a hexagonal YSi₂ (101̄0)/Si₃Ge (210) [diamond structure (310)] Schottky contact, fit 4 was studied in r2SCAN+rVV10 with HSE06 band edges (remark: this method failed a lab check: a barrier's change between two metals on one substrate), where its electron barrier equals 0.342 eV and its hole barrier equals 0.483 eV.
Within r2SCAN+rVV10 with HSE06 band edges, the monolayer ZrNCl/Ti (101̄1) interface (remark: the sheet didn't stay whole; this method failed a lab check: a barrier's change between two contacts, against spectra) is found to have an electron barrier of -0.326 eV and a hole barrier of 3.21 eV.
Within r2SCAN+rVV10, a Sr₂NBr (0001)/WSe₂ (0001) junction is found to have a work of separation of 0.175 J/m², a shortest distance across of 3.61 Å and an interface dipole of -0.0659 eV.
a LaCuO₃ (011̄2)/PdSe (001) junction was studied in r2SCAN+rVV10, where its shortest distance across equals 2.07 Å and its interface dipole equals 0.614 eV.
a BaPdS₂ (010)/InSe (0001) [P6₃/mmc] junction was studied in r2SCAN+rVV10, where its work of separation equals 0.324 J/m², its shortest distance across equals 3.35 Å and its interface dipole equals -0.962 eV.
I4/mmm Bi2O2Te(112) on P42/m La2Pd2O5(100) was studied in r2SCAN+rVV10 with HSE06 band edges, where its valence offset (film less substrate) equals 1.58 eV and its conduction offset (film less substrate) equals -1.08 eV.
Within r2SCAN+rVV10 with HSE06 band edges, rhombohedral Al₂O₃ (0001) covered by CaZn₂As₂ (0001) is found to have a valence offset (film less substrate) of 3.34 eV and a conduction offset (film less substrate) of -3.64 eV.
a Ni₃S₂ (011̄2)/Li₂CN₂ (101) junction was studied in r2SCAN+rVV10 (remark: this method failed a lab check: work of separation), where its work of separation equals 0.603 J/m².